Calculated properties

Formula  Symmetry  Functional  Result
AgLuTe2  #164  r²SCAN shifted to the HSE06 gap with spin–orbit coupling  refractive index at 589 nm (across c) 4.23; refractive index at 589 nm (along c) 3.90
Cs4(HSeO4)2(H3AsO4)(SeO4)  P21  r2SCAN  field gradient Vzz (As) -9.16 ×10²¹ V/m²; field gradient's asymmetry (As) 0.12; quadrupole coupling size (As) 68.9 MHz; highest NQR line (As) 34.5 MHz
LuPbF5  #15  r²SCAN shifted to the HSE06 gap with spin–orbit coupling  onset of direct absorption at 1 per μm 6.03 eV; calculated onset above band gap 0.16 eV; onset of direct absorption at 10 per μm 6.32 eV; direct absorption at 589 nm 0.00 per μm; efficiency of an ideal solar cell 0.5 μm thick by direct absorption 0.0 %
Rb2GeO2Se  #12  r²SCAN+rVV10  mean electron mass 0.41 m_e
NiCeC2  #38  r2SCAN  log moment slope with log volume 1.57; hydrostatic bulk modulus 134 GPa
Cs2Au2ZrTe4  C222  r²SCAN+rVV10 shifted to the HSE06 gap  refractive index at long wavelengths 2.69; electronic permittivity 7.26; refractive index at 589 nm 3.19; birefringence at long wavelengths 0.101; birefringence at 589 nm 0.106; onset of direct absorption at 1 per μm 2.22 eV
Sn2Pd3Ca  #191  r2SCAN  interband ε2 (0.5 eV) 49; interband ε2 (0.75 eV) 37; interband ε2 (1 eV) 26; interband ε2 (1.25 eV) 20; interband ε2 (1.5 eV) 17; interband ε2 (2 eV) 11
Sb2As  #12  HSE06  calculated band gap 0.00 eV